Simulation summary

DFT-r2SCAN predicts that UAuAl (Pnma) has a net magnetic moment of 0.00 μB per atom.